breaking of the Si–O bond in the SiO2 model compound Si(OSiH3)2(OH)-OSiH3 by HF combined with H3PO4 under aqueous conditions, 3 further explicit waters, etchant at 1 mol/L, its parts already together, associative path; LC-ωPBE-D3(BJ)/SMD//B3LYP-D4 (remark: this method missed its lab check); free energy of intermediate 1 (adduct) at 25 °C with respect to the separated reactants: 36.9 kJ/mol
H3PO4 attack on cyclic SiF2O(SiH2O)2 (a molecular model of strained SiO2) in aqueous solution with cleavage of the Si–O bond at SiF2-O, 3 further explicit waters, etchant at 1 mol/L, associative path; LC-ωPBE-D3(BJ)/SMD//B3LYP-D4 (remark: this method missed its lab check); free energy of intermediate 1 (adduct) at 25 °C with respect to the separated reactants: 24.6 kJ/mol
GaN etching in water (cluster Ga(OH)2(H2O)-NHGa(OH)2(H2O), Ga-N bond broken by 2 HF), 3 further explicit waters, etchant at 1 mol/L, its parts already together, a path on which the metal first binds the new group; r2SCAN-D4/SMD//B3LYP-D4 (remark: this method missed its lab check; includes the metal's uptake of water; the metal may hold too few waters; forms with a further bridge, which can be much lower, were left out); relative Gibbs energy of intermediate 1 (bond intact, new group other than H2O on the metal center, 25 °C, separated reactants = 0): -49.9 kJ/mol; Gibbs free energy of TS2 (Ga–F bond formation) relative to the separated reactants at 25 °C: -26.6 kJ/mol
the aqueous oxidation of the Ge-Si bond of GeH(OH)2-SiH3 (a cluster model of SiGe) by H2O2, 3 further explicit waters, etchant at 1 mol/L, multistep oxidation; ωB97M-V/C-PCM//B3LYP-D4 (remark: this method missed its lab check); ΔG(IM1) vs. separated reactants (bond intact, 25 °C): 70.1 kJ/mol
the aqueous cleavage of the Si-O bond of SiF3-OB(OH)2 (a cluster model of borosilicate glass) by H3PO4, 3 further explicit waters, etchant at 1 mol/L, associative path; LC-ωPBE-D3(BJ)/SMD//B3LYP-D4 (remark: this method missed its lab check); free energy of intermediate 1 (adduct) at 25 °C with respect to the separated reactants: -2.7 kJ/mol
Ge–O bond-breaking reaction in aqueous OH⁻ etching of SiGe oxide, modeled by the Ge(OH)2F-OSiH3 cluster, 3 further explicit waters, etchant at 1 mol/L, associative path; ωB97M-V/SMD//B3LYP-D4 (remark: this method missed its lab check); free energy of intermediate 1 (adduct) at 25 °C with respect to the separated reactants: -7.7 kJ/mol; ΔG of TS2 vs. separated reactants (H transfer, 25 °C): 2.5 kJ/mol; ΔG of the second intermediate vs. separated reactants (adduct, 25 °C): 0.9 kJ/mol; Gibbs free energy of the third intermediate (adduct) relative to the separated reactants at 25 °C: -65.2 kJ/mol; G(TS4) − G(separated reactants) for Ge-O cleavage at 25 °C: -12.9 kJ/mol
aq. HO2⁻ oxidation of GeH2F-SiH3 (Ge-Si bond, cluster model for SiGe), 3 further explicit waters, etchant at 1 mol/L, multistep oxidation; r2SCAN-D4/SMD//B3LYP-D4 (remark: this method missed its lab check); free energy of intermediate 1 (adduct) at 25 °C with respect to the separated reactants: 13.3 kJ/mol; G(INT2) − G(separated reactants), bond intact, 25 °C: -6.9 kJ/mol; ΔG_IM3 relative to the separated reactants, broken bond left unreplaced, 25 °C: -1.5 kJ/mol; Gibbs energy of the fourth transition state relative to the separated reactants (Ge-O forms and O-O breaks, 25 °C): 22.4 kJ/mol; relative Gibbs energy of the post-reaction complex (25 °C, separated reactants as zero): -463.2 kJ/mol